DFT results

an isolated pair of neutral C and Rb atoms, lowest electronic state found, the interaction energy over the bare nuclei's repulsion
functional: scalar-relativistic r²SCAN
remark: not checked against measurements
screening function (0.125 Å apart): 0.408
screening function (0.15 Å apart): 0.353
screening function (0.2 Å apart): 0.272
screening function (0.25 Å apart): 0.219
screening function (0.3 Å apart): 0.180
screening function (0.35 Å apart): 0.145

an isolated pair of neutral F and I atoms, lowest electronic state found, the interaction energy over the bare nuclei's repulsion
functional: scalar-relativistic r²SCAN
remark: not checked against measurements
screening function (1.1 Å apart): 0.00695
screening function (1.2 Å apart): 0.00421
screening function (1.3 Å apart): 0.00236
screening function (1.4 Å apart): 0.00112
screening function (1.5 Å apart): 0.000306
screening function (1.6 Å apart): -0.000223

isolated neutral Cd–Pt atom pair, lowest-energy state found, ratio of the interatomic potential to the unscreened nuclear repulsion
functional: scalar-relativistic r²SCAN
remark: not checked against measurements
screening function (0.4 Å apart): 0.0613
screening function (0.45 Å apart): 0.0479
screening function (0.5 Å apart): 0.0381
screening function (0.6 Å apart): 0.0252
screening function (0.7 Å apart): 0.0169
screening function (0.8 Å apart): 0.0113

isolated neutral Br–Y atom pair, lowest-energy state found, ratio of the interatomic potential to the unscreened nuclear repulsion
functional: scalar-relativistic r²SCAN
remark: not checked against measurements
screening function (0.3 Å apart): 0.132
screening function (0.35 Å apart): 0.104
screening function (0.4 Å apart): 0.0823
screening function (0.45 Å apart): 0.0668
screening function (0.5 Å apart): 0.0552
screening function (0.6 Å apart): 0.0354

isolated neutral Na–Ga atom pair, lowest-energy state found, ratio of the interatomic potential to the unscreened nuclear repulsion
functional: scalar-relativistic r²SCAN
remark: not checked against measurements
screening function (0.15 Å apart): 0.347
screening function (0.2 Å apart): 0.266
screening function (0.25 Å apart): 0.212
screening function (0.3 Å apart): 0.167
screening function (0.35 Å apart): 0.132
screening function (0.4 Å apart): 0.105

an isolated pair of neutral Na and Mo atoms, lowest electronic state found, the interaction energy over the bare nuclei's repulsion
functional: scalar-relativistic r²SCAN
remark: not checked against measurements
screening function (0.5 Å apart): 0.0703
screening function (0.6 Å apart): 0.0465
screening function (0.7 Å apart): 0.0316
screening function (0.8 Å apart): 0.0227
screening function (0.9 Å apart): 0.0169
screening function (1 Å apart): 0.0128

isolated neutral Co–Sn atom pair, lowest-energy state found, ratio of the interatomic potential to the unscreened nuclear repulsion
functional: scalar-relativistic r²SCAN
remark: not checked against measurements
screening function (0.7 Å apart): 0.0226
screening function (0.8 Å apart): 0.0158
screening function (0.9 Å apart): 0.0113

isolated neutral Se–Pb atom pair, lowest-energy state found, ratio of the interatomic potential to the unscreened nuclear repulsion
functional: scalar-relativistic r²SCAN
remark: not checked against measurements
screening function (0.8 Å apart): 0.0125
screening function (0.9 Å apart): 0.00867
screening function (1 Å apart): 0.00599

isolated neutral Se–Os atom pair, lowest-energy state found, ratio of the interatomic potential to the unscreened nuclear repulsion
functional: scalar-relativistic r²SCAN
remark: not checked against measurements; lacks spin-orbit coupling, which matters here
screening function (1.8 Å apart): -2.02e-05
screening function (2 Å apart): -0.000179

isolated neutral Re–Pt atom pair, lowest-energy state found, ratio of the interatomic potential to the unscreened nuclear repulsion
functional: scalar-relativistic r²SCAN
remark: not checked against measurements
screening function (0.45 Å apart): 0.0411
screening function (0.5 Å apart): 0.0320
screening function (0.6 Å apart): 0.0195
screening function (0.7 Å apart): 0.0125
screening function (0.8 Å apart): 0.00816
screening function (0.9 Å apart): 0.00540

isolated neutral He–Cl atom pair, lowest-energy state found, ratio of the interatomic potential to the unscreened nuclear repulsion
functional: scalar-relativistic r²SCAN
remark: not checked against measurements
screening function (0.6 Å apart): 0.0830
screening function (0.7 Å apart): 0.0572
screening function (0.8 Å apart): 0.0412
screening function (0.9 Å apart): 0.0314
screening function (1 Å apart): 0.0244
screening function (1.1 Å apart): 0.0190

an isolated pair of neutral O and Sb atoms, lowest electronic state found, the interaction energy over the bare nuclei's repulsion
functional: scalar-relativistic r²SCAN
remark: not checked against measurements
screening function (0.2 Å apart): 0.259
screening function (0.25 Å apart): 0.200
screening function (0.3 Å apart): 0.157
screening function (0.35 Å apart): 0.127
screening function (0.4 Å apart): 0.105
screening function (0.45 Å apart): 0.0867